β-Si3N4(10-10) with 4.5 NH2 and 4.5 NH per nm², band of the rock of CH3 bonded to Si (mixed with the antisymmetric Si-C stretch of CH3 bonded to Si; the 2nd highest in wavenumber of 3 such; 2 modes per cell) at the reacting site after the step N-H* + SiMe3(NMe2) → N-SiMe3* + HNMe2, 1.3 nm² cell | rev-vdW-DF2 (remark: such values missed their lab check in r2SCAN+rVV10; the product may have lower forms) | intensity-weighted band centre (harmonic): 763 cm⁻¹
monoclinic ZrO2 in P21/c, Nb on Zr's site next to interstitial H, charge +1, C1 symmetry, local vibrational mode: the highest of 2, mainly a stretch of O-H | r2SCAN meta-GGA | harmonic wavenumber ν̃: 3479 cm⁻¹ | wavenumber ν̃ in the harmonic approximation for ²H on the defect's H site: 2530 cm⁻¹ | harmonic wavenumber after ¹⁶O → ¹⁸O isotopic substitution of one oxygen atom 0.98 Å from the defect's hydrogen: 3468 cm⁻¹
hydroxyl-terminated monoclinic HfO2(-111) with 2.3 terminal and 2.3 bridged OH per nm², band of the bend of OH bonded to two Hf (the lower in wavenumber of 2 such; 2 modes per cell) at the reacting site before the step O-H* + Si2Cl6 → O-Si(SiCl3)Cl2* + HCl (SiCl3 = trichlorosilyl), 1.3 nm² supercell | r2SCAN+rVV10 (remark: such values missed their lab check in r2SCAN+rVV10) | intensity-weighted band centre (harmonic): 936 cm⁻¹ | harmonic band position after H → D exchange: 679 cm⁻¹
pristine Cu(111), band of the C-C stretch of CH bonded to two C and Cu (mixed with the bend of CH bonded to two C and Cu; C-C stretch of CH bonded to two C; the higher in wavenumber of 2 such; one mode per cell) at the reacting site after the step RuCp2 → Ru(C5H5)* + C5H5*, 0.9 nm² supercell | DFT (PBEsol) (remark: such values missed their lab check in r2SCAN+rVV10; the product may have lower forms) | band position (harmonic approximation): 1319 cm⁻¹